## rhombohedral BiSbSe$_3$ in R3m, #160
PBEsol+D3 results
formation energy: -0.35 eV per atom